Relaxed structures from a DFT study of these cases:
- a 2-atom Nb cluster on Rh(111)
- a single Nb adatom on Rh(111)
- a 3-atom Nb cluster on Rh(111)
- a 4-atom Nb cluster on Rh(111)
- a 5-atom Nb cluster on Rh(111)
- a 6-atom Nb cluster on Rh(111)

They can include metastable forms and reference structures, such as a clean host or a free molecule. Learned potentials proposed many of the starting structures, and made any amorphous part.

A slab (NbRh64), relaxed in PBEsol with the first 32 atoms held:
65
Lattice="10.692 0 0 5.346 9.2596 0 0 0 25.047" pbc="T T F"
Rh 1.336 0.772 1.996
Rh 4.01 0.772 1.996
Rh 6.682 0.772 1.996
Rh 9.356 0.772 1.996
Rh 2.673 3.087 1.996
Rh 5.346 3.087 1.996
Rh 8.019 3.087 1.996
Rh 10.692 3.087 1.996
Rh 4.01 5.401 1.996
Rh 6.682 5.401 1.996
Rh 9.356 5.401 1.996
Rh 12.028 5.401 1.996
Rh 5.346 7.716 1.996
Rh 8.019 7.716 1.996
Rh 10.692 7.716 1.996
Rh 13.365 7.716 1.996
Rh 2.673 1.543 4.178
Rh 5.346 1.543 4.178
Rh 8.019 1.543 4.178
Rh 10.692 1.543 4.178
Rh 4.01 3.858 4.178
Rh 6.682 3.858 4.178
Rh 9.356 3.858 4.178
Rh 12.028 3.858 4.178
Rh 5.346 6.173 4.178
Rh 8.019 6.173 4.178
Rh 10.692 6.173 4.178
Rh 13.365 6.173 4.178
Rh 6.682 8.488 4.178
Rh 9.356 8.488 4.178
Rh 12.028 8.488 4.178
Rh 14.702 8.488 4.178
Rh 0.001 0 6.329
Rh 5.347 0.001 6.326
Rh 4.006 2.313 6.32
Rh 6.687 2.313 6.32
Rh 9.365 2.314 6.32
Rh 12.02 2.314 6.321
Rh 2.675 4.63 6.326
Rh 5.347 4.635 6.32
Rh 8.02 4.63 6.326
Rh 10.693 4.624 6.328
Rh 9.351 6.949 6.328
Rh 12.036 6.949 6.328
Rh 6.687 6.953 6.32
Rh 14.699 6.954 6.321
Rh 8.014 9.253 6.321
Rh 13.372 9.253 6.321
Rh 4.027 0.773 8.48
Rh 6.666 0.774 8.48
Rh 2.684 3.101 8.479
Rh 5.347 3.087 8.463
Rh 8.009 3.103 8.48
Rh 10.694 3.11 8.492
Rh 4.003 5.385 8.48
Rh 6.691 5.384 8.48
Rh 9.358 5.403 8.472
Rh 12.03 5.403 8.472
Rh 8.04 7.706 8.491
Rh 10.694 7.716 8.472
Rh 13.35 7.707 8.492
Rh 1.425 0.823 8.558
Rh 9.267 0.827 8.557
Rh 5.349 7.611 8.556
Nb 16.035 9.257 10.191

A slab (NbRh64, net moment 1.1 μB), relaxed in r2SCAN+rVV10 with the first 32 atoms held:
65
Lattice="10.7147 0 0 5.3573 9.2792 0 0 0 25.1" pbc="T T F"
Rh 1.339 0.774 2
Rh 4.019 0.774 2
Rh 6.696 0.774 2
Rh 9.376 0.774 2
Rh 2.679 3.093 2
Rh 5.357 3.093 2
Rh 8.036 3.093 2
Rh 10.715 3.093 2
Rh 4.019 5.412 2
Rh 6.696 5.412 2
Rh 9.376 5.412 2
Rh 12.054 5.412 2
Rh 5.357 7.732 2
Rh 8.036 7.732 2
Rh 10.715 7.732 2
Rh 13.393 7.732 2
Rh 2.679 1.546 4.187
Rh 5.357 1.546 4.187
Rh 8.036 1.546 4.187
Rh 10.715 1.546 4.187
Rh 4.019 3.866 4.187
Rh 6.696 3.866 4.187
Rh 9.376 3.866 4.187
Rh 12.054 3.866 4.187
Rh 5.357 6.186 4.187
Rh 8.036 6.186 4.187
Rh 10.715 6.186 4.187
Rh 13.393 6.186 4.187
Rh 6.696 8.506 4.187
Rh 9.376 8.506 4.187
Rh 12.054 8.506 4.187
Rh 14.733 8.506 4.187
Rh 0 0 6.34
Rh 5.357 0.001 6.347
Rh 4.013 2.317 6.338
Rh 6.701 2.317 6.338
Rh 9.385 2.319 6.334
Rh 12.044 2.319 6.334
Rh 2.679 4.639 6.347
Rh 5.357 4.644 6.338
Rh 8.035 4.638 6.347
Rh 10.714 4.633 6.347
Rh 6.701 6.968 6.334
Rh 9.37 6.962 6.347
Rh 12.058 6.962 6.347
Rh 14.727 6.967 6.333
Rh 8.031 9.271 6.334
Rh 13.398 9.27 6.333
Rh 4.034 0.774 8.508
Rh 6.68 0.774 8.508
Rh 2.687 3.106 8.508
Rh 5.357 3.093 8.494
Rh 8.027 3.106 8.508
Rh 10.714 3.112 8.513
Rh 4.01 5.398 8.508
Rh 6.704 5.398 8.508
Rh 9.374 5.412 8.504
Rh 12.054 5.412 8.504
Rh 8.052 7.723 8.513
Rh 10.714 7.733 8.504
Rh 13.376 7.722 8.513
Rh 1.427 0.824 8.585
Rh 9.286 0.823 8.585
Rh 5.356 7.63 8.585
Nb -0.001 -0.001 10.216

A slab (NbRh64), relaxed in RPBE with the first 32 atoms held:
65
Lattice="10.9002 0 0 5.4501 9.4399 0 0 0 25.5347" pbc="T T F"
Rh 1.362 0.787 2.035
Rh 4.088 0.787 2.035
Rh 6.812 0.787 2.035
Rh 9.538 0.787 2.035
Rh 2.725 3.147 2.035
Rh 5.45 3.147 2.035
Rh 8.175 3.147 2.035
Rh 10.9 3.147 2.035
Rh 4.088 5.506 2.035
Rh 6.812 5.506 2.035
Rh 9.538 5.506 2.035
Rh 12.262 5.506 2.035
Rh 5.45 7.866 2.035
Rh 8.175 7.866 2.035
Rh 10.9 7.866 2.035
Rh 13.625 7.866 2.035
Rh 2.725 1.573 4.259
Rh 5.45 1.573 4.259
Rh 8.175 1.573 4.259
Rh 10.9 1.573 4.259
Rh 4.088 3.933 4.259
Rh 6.812 3.933 4.259
Rh 9.538 3.933 4.259
Rh 12.262 3.933 4.259
Rh 5.45 6.293 4.259
Rh 8.175 6.293 4.259
Rh 10.9 6.293 4.259
Rh 13.625 6.293 4.259
Rh 6.812 8.653 4.259
Rh 9.538 8.653 4.259
Rh 12.262 8.653 4.259
Rh 14.988 8.653 4.259
Rh 0 0 6.447
Rh 5.45 0.001 6.444
Rh 4.082 2.357 6.438
Rh 6.817 2.357 6.438
Rh 9.547 2.357 6.438
Rh 12.253 2.357 6.438
Rh 2.725 4.719 6.444
Rh 5.45 4.725 6.438
Rh 8.174 4.719 6.444
Rh 10.9 4.712 6.445
Rh 6.815 7.089 6.438
Rh 9.53 7.083 6.445
Rh 12.269 7.083 6.445
Rh 14.985 7.089 6.438
Rh 8.168 9.432 6.438
Rh 13.632 9.432 6.438
Rh 4.106 0.788 8.641
Rh 6.794 0.788 8.641
Rh 5.45 3.146 8.623
Rh 2.735 3.161 8.641
Rh 8.164 3.161 8.641
Rh 4.079 5.489 8.641
Rh 6.82 5.49 8.641
Rh 9.538 5.506 8.632
Rh 12.262 5.506 8.632
Rh 10.9 7.865 8.632
Rh 1.455 0.84 8.736
Rh 9.444 0.839 8.735
Rh 10.9 3.17 8.651
Rh 5.449 7.759 8.736
Rh 8.195 7.854 8.651
Rh 13.604 7.854 8.651
Nb -0.001 -0.001 10.372

A slab (Nb2Rh64), relaxed in PBEsol with the first 32 atoms held:
66
Lattice="10.692 0 0 5.346 9.2596 0 0 0 25.047" pbc="T T F"
Rh 1.336 0.772 1.996
Rh 4.01 0.772 1.996
Rh 6.682 0.772 1.996
Rh 9.356 0.772 1.996
Rh 2.673 3.087 1.996
Rh 5.346 3.087 1.996
Rh 8.019 3.087 1.996
Rh 10.692 3.087 1.996
Rh 4.01 5.401 1.996
Rh 6.682 5.401 1.996
Rh 9.356 5.401 1.996
Rh 12.028 5.401 1.996
Rh 5.346 7.716 1.996
Rh 8.019 7.716 1.996
Rh 10.692 7.716 1.996
Rh 13.365 7.716 1.996
Rh 2.673 1.543 4.178
Rh 5.346 1.543 4.178
Rh 8.019 1.543 4.178
Rh 10.692 1.543 4.178
Rh 4.01 3.858 4.178
Rh 6.682 3.858 4.178
Rh 9.356 3.858 4.178
Rh 12.028 3.858 4.178
Rh 5.346 6.173 4.178
Rh 8.019 6.173 4.178
Rh 10.692 6.173 4.178
Rh 13.365 6.173 4.178
Rh 6.682 8.488 4.178
Rh 9.356 8.488 4.178
Rh 12.028 8.488 4.178
Rh 14.702 8.488 4.178
Rh 4.01 2.311 6.32
Rh 6.693 2.311 6.32
Rh 9.356 2.295 6.347
Rh 12.019 2.31 6.321
Rh 5.346 4.637 6.326
Rh 8.018 4.624 6.328
Rh 10.695 4.624 6.327
Rh 13.367 4.637 6.324
Rh 9.357 6.949 6.332
Rh 6.684 6.954 6.325
Rh 12.03 6.955 6.327
Rh 14.702 6.963 6.319
Rh 5.342 9.252 6.326
Rh 8.02 9.251 6.317
Rh 10.693 9.252 6.317
Rh 13.371 9.252 6.326
Rh 1.431 0.833 8.537
Rh 4.01 0.779 8.486
Rh 6.588 0.835 8.536
Rh 2.681 3.108 8.475
Rh 5.338 3.108 8.475
Rh 8.018 3.113 8.493
Rh 10.693 3.112 8.492
Rh 4.011 5.372 8.492
Rh 6.697 5.379 8.481
Rh 9.358 5.407 8.472
Rh 12.018 5.381 8.481
Rh 8.04 7.708 8.506
Rh 10.677 7.709 8.508
Rh 9.354 0.827 8.618
Rh 5.364 7.604 8.584
Rh 13.354 7.607 8.585
Nb 5.6 9.147 10.258
Nb 13.104 9.145 10.259

A slab (Nb2Rh64, net moment 1.7 μB), relaxed in r2SCAN+rVV10 with the first 32 atoms held:
66
Lattice="10.7147 0 0 5.3573 9.2792 0 0 0 25.1" pbc="T T F"
Rh 1.339 0.774 2
Rh 4.019 0.774 2
Rh 6.696 0.774 2
Rh 9.376 0.774 2
Rh 2.679 3.093 2
Rh 5.357 3.093 2
Rh 8.036 3.093 2
Rh 10.715 3.093 2
Rh 4.019 5.412 2
Rh 6.696 5.412 2
Rh 9.376 5.412 2
Rh 12.054 5.412 2
Rh 5.357 7.732 2
Rh 8.036 7.732 2
Rh 10.715 7.732 2
Rh 13.393 7.732 2
Rh 2.679 1.546 4.187
Rh 5.357 1.546 4.187
Rh 8.036 1.546 4.187
Rh 10.715 1.546 4.187
Rh 4.019 3.866 4.187
Rh 6.696 3.866 4.187
Rh 9.376 3.866 4.187
Rh 12.054 3.866 4.187
Rh 5.357 6.186 4.187
Rh 8.036 6.186 4.187
Rh 10.715 6.186 4.187
Rh 13.393 6.186 4.187
Rh 6.696 8.506 4.187
Rh 9.376 8.506 4.187
Rh 12.054 8.506 4.187
Rh 14.733 8.506 4.187
Rh 4.018 2.315 6.337
Rh 6.708 2.315 6.333
Rh 12.043 2.316 6.333
Rh 5.356 4.647 6.345
Rh 8.034 4.632 6.349
Rh 10.716 4.632 6.349
Rh 13.395 4.647 6.345
Rh 6.699 6.969 6.34
Rh 9.375 6.961 6.35
Rh 12.051 6.968 6.339
Rh 14.733 6.978 6.33
Rh 5.352 9.27 6.338
Rh 8.037 9.269 6.332
Rh 10.714 9.269 6.333
Rh 13.398 9.27 6.338
Rh 9.376 2.297 6.365
Rh 4.018 0.778 8.514
Rh 2.687 3.116 8.504
Rh 5.35 3.116 8.503
Rh 8.035 3.115 8.517
Rh 10.716 3.115 8.518
Rh 4.018 5.385 8.52
Rh 6.709 5.39 8.511
Rh 9.375 5.417 8.504
Rh 12.04 5.389 8.511
Rh 8.055 7.726 8.53
Rh 10.695 7.726 8.53
Rh 1.436 0.84 8.566
Rh 6.6 0.839 8.567
Rh 9.376 0.824 8.65
Rh 5.372 7.624 8.611
Rh 13.377 7.622 8.61
Nb 5.628 9.158 10.282
Nb 13.122 9.156 10.281

A slab (Nb2Rh64), relaxed in RPBE with the first 32 atoms held:
66
Lattice="10.9002 0 0 5.4501 9.4399 0 0 0 25.5347" pbc="T T F"
Rh 1.362 0.787 2.035
Rh 4.088 0.787 2.035
Rh 6.812 0.787 2.035
Rh 9.538 0.787 2.035
Rh 2.725 3.147 2.035
Rh 5.45 3.147 2.035
Rh 8.175 3.147 2.035
Rh 10.9 3.147 2.035
Rh 4.088 5.506 2.035
Rh 6.812 5.506 2.035
Rh 9.538 5.506 2.035
Rh 12.262 5.506 2.035
Rh 5.45 7.866 2.035
Rh 8.175 7.866 2.035
Rh 10.9 7.866 2.035
Rh 13.625 7.866 2.035
Rh 2.725 1.573 4.259
Rh 5.45 1.573 4.259
Rh 8.175 1.573 4.259
Rh 10.9 1.573 4.259
Rh 4.088 3.933 4.259
Rh 6.812 3.933 4.259
Rh 9.538 3.933 4.259
Rh 12.262 3.933 4.259
Rh 5.45 6.293 4.259
Rh 8.175 6.293 4.259
Rh 10.9 6.293 4.259
Rh 13.625 6.293 4.259
Rh 6.812 8.653 4.259
Rh 9.538 8.653 4.259
Rh 12.262 8.653 4.259
Rh 14.988 8.653 4.259
Rh 4.088 2.355 6.438
Rh 6.824 2.353 6.439
Rh 12.252 2.353 6.439
Rh 5.448 4.728 6.443
Rh 8.172 4.712 6.444
Rh 10.902 4.713 6.445
Rh 13.626 4.728 6.443
Rh 6.812 7.09 6.443
Rh 9.537 7.084 6.449
Rh 12.263 7.09 6.442
Rh 14.988 7.099 6.437
Rh 8.174 9.431 6.433
Rh 10.901 9.431 6.434
Rh 13.631 9.43 6.441
Rh 16.344 9.431 6.441
Rh 9.538 2.334 6.47
Rh 4.087 0.794 8.646
Rh 2.734 3.17 8.636
Rh 5.442 3.17 8.636
Rh 6.825 5.484 8.642
Rh 9.537 5.512 8.632
Rh 12.249 5.483 8.642
Rh 1.463 0.852 8.718
Rh 6.712 0.852 8.717
Rh 8.175 3.174 8.652
Rh 10.902 3.174 8.652
Rh 4.088 5.476 8.655
Rh 8.196 7.857 8.665
Rh 10.879 7.857 8.665
Rh 9.538 0.845 8.81
Rh 5.467 7.753 8.764
Rh 13.607 7.751 8.764
Nb 5.714 9.322 10.44
Nb 13.358 9.318 10.439

A slab (Nb3Rh64), relaxed in PBEsol with the first 32 atoms held:
67
Lattice="10.692 0 0 5.346 9.2596 0 0 0 25.047" pbc="T T F"
Rh 1.336 0.772 1.996
Rh 4.01 0.772 1.996
Rh 6.682 0.772 1.996
Rh 9.356 0.772 1.996
Rh 2.673 3.087 1.996
Rh 5.346 3.087 1.996
Rh 8.019 3.087 1.996
Rh 10.692 3.087 1.996
Rh 4.01 5.401 1.996
Rh 6.682 5.401 1.996
Rh 9.356 5.401 1.996
Rh 12.028 5.401 1.996
Rh 5.346 7.716 1.996
Rh 8.019 7.716 1.996
Rh 10.692 7.716 1.996
Rh 13.365 7.716 1.996
Rh 2.673 1.543 4.178
Rh 5.346 1.543 4.178
Rh 8.019 1.543 4.178
Rh 10.692 1.543 4.178
Rh 4.01 3.858 4.178
Rh 6.682 3.858 4.178
Rh 9.356 3.858 4.178
Rh 12.028 3.858 4.178
Rh 5.346 6.173 4.178
Rh 8.019 6.173 4.178
Rh 10.692 6.173 4.178
Rh 13.365 6.173 4.178
Rh 6.682 8.488 4.178
Rh 9.356 8.488 4.178
Rh 12.028 8.488 4.178
Rh 14.702 8.488 4.178
Rh 0 0 6.318
Rh 8.02 0 6.319
Rh 4.01 2.312 6.328
Rh 6.701 2.305 6.327
Rh 9.355 2.314 6.318
Rh 12.011 2.305 6.329
Rh 5.349 4.632 6.329
Rh 8.024 4.631 6.327
Rh 10.688 4.63 6.328
Rh 13.363 4.631 6.328
Rh 6.686 6.949 6.328
Rh 9.356 6.945 6.329
Rh 12.027 6.949 6.328
Rh 14.702 6.965 6.327
Rh 8.017 9.256 6.328
Rh 10.695 9.256 6.329
Rh 4.01 0.774 8.491
Rh 9.355 0.771 8.515
Rh 2.695 3.099 8.491
Rh 5.324 3.101 8.491
Rh 4.011 5.375 8.491
Rh 6.683 5.401 8.492
Rh 9.357 5.426 8.508
Rh 12.031 5.401 8.491
Rh 8.041 7.705 8.509
Rh 10.674 7.706 8.509
Rh 1.419 0.81 8.582
Rh 6.6 0.814 8.581
Rh 7.944 3.14 8.58
Rh 10.767 3.139 8.582
Rh 5.354 7.624 8.581
Rh 13.36 7.624 8.58
Nb 9.355 2.573 10.323
Nb 5.57 9.13 10.323
Nb 13.138 9.128 10.321

A slab (Nb3Rh64, net moment 2.3 μB), relaxed in r2SCAN+rVV10 with the first 32 atoms held:
67
Lattice="10.7147 0 0 5.3573 9.2792 0 0 0 25.1" pbc="T T F"
Rh 1.339 0.774 2
Rh 4.019 0.774 2
Rh 6.696 0.774 2
Rh 9.376 0.774 2
Rh 2.679 3.093 2
Rh 5.357 3.093 2
Rh 8.036 3.093 2
Rh 10.715 3.093 2
Rh 4.019 5.412 2
Rh 6.696 5.412 2
Rh 9.376 5.412 2
Rh 12.054 5.412 2
Rh 5.357 7.732 2
Rh 8.036 7.732 2
Rh 10.715 7.732 2
Rh 13.393 7.732 2
Rh 2.679 1.546 4.187
Rh 5.357 1.546 4.187
Rh 8.036 1.546 4.187
Rh 10.715 1.546 4.187
Rh 4.019 3.866 4.187
Rh 6.696 3.866 4.187
Rh 9.376 3.866 4.187
Rh 12.054 3.866 4.187
Rh 5.357 6.186 4.187
Rh 8.036 6.186 4.187
Rh 10.715 6.186 4.187
Rh 13.393 6.186 4.187
Rh 6.696 8.506 4.187
Rh 9.376 8.506 4.187
Rh 12.054 8.506 4.187
Rh 14.733 8.506 4.187
Rh 0 0 6.336
Rh 8.037 0 6.336
Rh 4.018 2.316 6.347
Rh 6.716 2.308 6.34
Rh 9.376 2.319 6.336
Rh 12.035 2.309 6.339
Rh 5.361 4.641 6.347
Rh 8.042 4.64 6.342
Rh 10.709 4.641 6.343
Rh 13.39 4.641 6.347
Rh 6.7 6.964 6.342
Rh 9.375 6.959 6.346
Rh 12.05 6.964 6.342
Rh 14.732 6.982 6.34
Rh 8.034 9.273 6.342
Rh 10.717 9.273 6.342
Rh 4.018 0.772 8.518
Rh 9.376 0.774 8.548
Rh 2.706 3.109 8.521
Rh 5.331 3.108 8.521
Rh 4.018 5.382 8.521
Rh 6.696 5.413 8.518
Rh 9.375 5.436 8.533
Rh 12.054 5.413 8.518
Rh 8.056 7.72 8.533
Rh 10.694 7.72 8.533
Rh 1.43 0.82 8.608
Rh 6.606 0.819 8.608
Rh 7.95 3.148 8.607
Rh 10.801 3.148 8.608
Rh 5.362 7.632 8.608
Rh 13.388 7.631 8.608
Nb 9.375 2.614 10.331
Nb 5.611 9.133 10.331
Nb 13.14 9.133 10.332

A slab (Nb3Rh64), relaxed in RPBE with the first 32 atoms held:
67
Lattice="10.9002 0 0 5.4501 9.4399 0 0 0 25.5347" pbc="T T F"
Rh 1.362 0.787 2.035
Rh 4.088 0.787 2.035
Rh 6.812 0.787 2.035
Rh 9.538 0.787 2.035
Rh 2.725 3.147 2.035
Rh 5.45 3.147 2.035
Rh 8.175 3.147 2.035
Rh 10.9 3.147 2.035
Rh 4.088 5.506 2.035
Rh 6.812 5.506 2.035
Rh 9.538 5.506 2.035
Rh 12.262 5.506 2.035
Rh 5.45 7.866 2.035
Rh 8.175 7.866 2.035
Rh 10.9 7.866 2.035
Rh 13.625 7.866 2.035
Rh 2.725 1.573 4.259
Rh 5.45 1.573 4.259
Rh 8.175 1.573 4.259
Rh 10.9 1.573 4.259
Rh 4.088 3.933 4.259
Rh 6.812 3.933 4.259
Rh 9.538 3.933 4.259
Rh 12.262 3.933 4.259
Rh 5.45 6.293 4.259
Rh 8.175 6.293 4.259
Rh 10.9 6.293 4.259
Rh 13.625 6.293 4.259
Rh 6.812 8.653 4.259
Rh 9.538 8.653 4.259
Rh 12.262 8.653 4.259
Rh 14.988 8.653 4.259
Rh -0.001 0 6.435
Rh 8.176 0 6.435
Rh 6.832 2.349 6.447
Rh 12.243 2.349 6.448
Rh 4.088 2.356 6.446
Rh 9.538 2.359 6.435
Rh 5.454 4.722 6.446
Rh 8.18 4.72 6.444
Rh 10.896 4.72 6.445
Rh 13.622 4.722 6.446
Rh 6.815 7.084 6.445
Rh 9.538 7.08 6.447
Rh 12.26 7.084 6.445
Rh 14.988 7.102 6.447
Rh 8.173 9.436 6.445
Rh 10.902 9.436 6.445
Rh 4.088 0.789 8.652
Rh 9.538 0.786 8.694
Rh 2.75 3.161 8.654
Rh 5.425 3.161 8.654
Rh 4.088 5.478 8.654
Rh 6.81 5.505 8.652
Rh 9.538 5.532 8.67
Rh 12.265 5.505 8.652
Rh 8.197 7.854 8.671
Rh 10.878 7.854 8.67
Rh 1.451 0.828 8.762
Rh 6.725 0.828 8.762
Rh 8.095 3.201 8.763
Rh 10.98 3.202 8.762
Rh 5.458 7.769 8.763
Rh 13.617 7.77 8.762
Nb 9.538 2.639 10.502
Nb 5.692 9.3 10.502
Nb 13.383 9.3 10.501

A slab (Nb4Rh64, net moment 0.6 μB), relaxed in PBEsol with the first 32 atoms held:
68
Lattice="10.692 0 0 5.346 9.2596 0 0 0 25.047" pbc="T T F"
Rh 1.336 0.772 1.996
Rh 4.01 0.772 1.996
Rh 6.682 0.772 1.996
Rh 9.356 0.772 1.996
Rh 2.673 3.087 1.996
Rh 5.346 3.087 1.996
Rh 8.019 3.087 1.996
Rh 10.692 3.087 1.996
Rh 4.01 5.401 1.996
Rh 6.682 5.401 1.996
Rh 9.356 5.401 1.996
Rh 12.028 5.401 1.996
Rh 5.346 7.716 1.996
Rh 8.019 7.716 1.996
Rh 10.692 7.716 1.996
Rh 13.365 7.716 1.996
Rh 2.673 1.543 4.178
Rh 5.346 1.543 4.178
Rh 8.019 1.543 4.178
Rh 10.692 1.543 4.178
Rh 4.01 3.858 4.178
Rh 6.682 3.858 4.178
Rh 9.356 3.858 4.178
Rh 12.028 3.858 4.178
Rh 5.346 6.173 4.178
Rh 8.019 6.173 4.178
Rh 10.692 6.173 4.178
Rh 13.365 6.173 4.178
Rh 6.682 8.488 4.178
Rh 9.356 8.488 4.178
Rh 12.028 8.488 4.178
Rh 14.702 8.488 4.178
Rh 0 0 6.32
Rh 2.672 -0.001 6.336
Rh 5.355 0.009 6.346
Rh 8.023 0.006 6.309
Rh 4.011 2.308 6.328
Rh 6.691 2.31 6.313
Rh 9.352 2.309 6.309
Rh 12.017 2.309 6.328
Rh 2.674 4.63 6.328
Rh 5.353 4.633 6.328
Rh 8.016 4.619 6.345
Rh 10.688 4.624 6.331
Rh 6.684 6.947 6.335
Rh 9.358 6.944 6.327
Rh 12.032 6.952 6.332
Rh 14.701 6.958 6.328
Rh 4.013 0.767 8.515
Rh 9.377 0.759 8.513
Rh 2.672 3.106 8.495
Rh 5.275 3.129 8.544
Rh 3.993 5.394 8.496
Rh 6.689 5.402 8.516
Rh 9.358 5.429 8.497
Rh 12.021 5.407 8.485
Rh 8.037 7.707 8.517
Rh 10.671 7.702 8.498
Rh 6.653 0.736 8.585
Rh 1.424 0.829 8.579
Rh 8.036 3.132 8.58
Rh 10.733 3.133 8.577
Rh 5.342 7.613 8.575
Rh 13.347 7.657 8.577
Nb 6.559 2.393 10.382
Nb 5.691 9.06 10.357
Nb 9.48 2.326 10.498
Nb 13.414 9.145 10.497

A slab (Nb4Rh64), relaxed in PBEsol with the first 32 atoms held:
68
Lattice="10.692 0 0 5.346 9.2596 0 0 0 25.047" pbc="T T F"
Rh 1.336 0.772 1.996
Rh 4.01 0.772 1.996
Rh 6.682 0.772 1.996
Rh 9.356 0.772 1.996
Rh 2.673 3.087 1.996
Rh 5.346 3.087 1.996
Rh 8.019 3.087 1.996
Rh 10.692 3.087 1.996
Rh 4.01 5.401 1.996
Rh 6.682 5.401 1.996
Rh 9.356 5.401 1.996
Rh 12.028 5.401 1.996
Rh 5.346 7.716 1.996
Rh 8.019 7.716 1.996
Rh 10.692 7.716 1.996
Rh 13.365 7.716 1.996
Rh 2.673 1.543 4.178
Rh 5.346 1.543 4.178
Rh 8.019 1.543 4.178
Rh 10.692 1.543 4.178
Rh 4.01 3.858 4.178
Rh 6.682 3.858 4.178
Rh 9.356 3.858 4.178
Rh 12.028 3.858 4.178
Rh 5.346 6.173 4.178
Rh 8.019 6.173 4.178
Rh 10.692 6.173 4.178
Rh 13.365 6.173 4.178
Rh 6.682 8.488 4.178
Rh 9.356 8.488 4.178
Rh 12.028 8.488 4.178
Rh 14.702 8.488 4.178
Rh 2.67 0.016 6.326
Rh 5.362 0.013 6.321
Rh 10.688 0.004 6.332
Rh 4.008 2.312 6.318
Rh 6.679 2.305 6.342
Rh 9.357 2.302 6.325
Rh 12.027 2.316 6.313
Rh 5.332 4.621 6.319
Rh 8.025 4.628 6.329
Rh 10.713 4.637 6.341
Rh 13.363 4.632 6.322
Rh 6.679 6.947 6.331
Rh 9.362 6.943 6.325
Rh 12.036 6.941 6.337
Rh 14.694 6.941 6.319
Rh 13.358 9.254 6.341
Rh 3.999 0.7 8.55
Rh 9.354 0.789 8.513
Rh 2.689 3.091 8.499
Rh 8.017 3.089 8.494
Rh 6.718 5.413 8.489
Rh 9.335 5.407 8.498
Rh 5.367 7.724 8.5
Rh 8.001 7.7 8.498
Rh 10.607 7.738 8.526
Rh 1.328 0.707 8.612
Rh 6.69 0.77 8.563
Rh 5.426 3.136 8.597
Rh 10.599 3.132 8.555
Rh 4.105 5.444 8.565
Rh 12.007 5.367 8.644
Rh 13.456 7.769 8.611
Nb 11.847 2.285 10.32
Nb 11.998 7.207 10.301
Nb 4.253 2.163 10.354
Nb 3.03 4.781 10.477

A slab (Nb4Rh64), relaxed in PBEsol with the first 32 atoms held:
68
Lattice="10.692 0 0 5.346 9.2596 0 0 0 25.047" pbc="T T F"
Rh 1.336 0.772 1.996
Rh 4.01 0.772 1.996
Rh 6.682 0.772 1.996
Rh 9.356 0.772 1.996
Rh 2.673 3.087 1.996
Rh 5.346 3.087 1.996
Rh 8.019 3.087 1.996
Rh 10.692 3.087 1.996
Rh 4.01 5.401 1.996
Rh 6.682 5.401 1.996
Rh 9.356 5.401 1.996
Rh 12.028 5.401 1.996
Rh 5.346 7.716 1.996
Rh 8.019 7.716 1.996
Rh 10.692 7.716 1.996
Rh 13.365 7.716 1.996
Rh 2.673 1.543 4.178
Rh 5.346 1.543 4.178
Rh 8.019 1.543 4.178
Rh 10.692 1.543 4.178
Rh 4.01 3.858 4.178
Rh 6.682 3.858 4.178
Rh 9.356 3.858 4.178
Rh 12.028 3.858 4.178
Rh 5.346 6.173 4.178
Rh 8.019 6.173 4.178
Rh 10.692 6.173 4.178
Rh 13.365 6.173 4.178
Rh 6.682 8.488 4.178
Rh 9.356 8.488 4.178
Rh 12.028 8.488 4.178
Rh 14.702 8.488 4.178
Rh 0.006 0.004 6.318
Rh 2.673 0 6.333
Rh 5.348 0 6.332
Rh 8.015 0.004 6.318
Rh 4.011 2.317 6.332
Rh 9.357 2.331 6.315
Rh 2.673 4.624 6.318
Rh 5.348 4.624 6.318
Rh 8.034 4.622 6.315
Rh 10.679 4.622 6.316
Rh 4.01 6.945 6.319
Rh 6.689 6.948 6.318
Rh 12.024 6.947 6.318
Rh 6.698 2.323 6.353
Rh 12.015 2.324 6.352
Rh 9.356 6.929 6.352
Rh 9.357 0.715 8.465
Rh 1.343 0.754 8.504
Rh 4.011 0.773 8.473
Rh 6.679 0.755 8.504
Rh 2.693 3.091 8.503
Rh 5.33 3.092 8.504
Rh 4.01 5.403 8.476
Rh 6.635 5.431 8.464
Rh 12.078 5.43 8.465
Rh 5.346 7.716 8.477
Rh 8.007 7.732 8.504
Rh 10.706 7.731 8.503
Rh 13.367 7.716 8.477
Rh 7.975 3.06 8.618
Rh 10.741 3.058 8.619
Rh 9.354 5.459 8.619
Nb 9.355 2.134 10.49
Nb 7.862 4.716 10.49
Nb 10.844 4.719 10.487
Nb 9.35 3.853 12.269
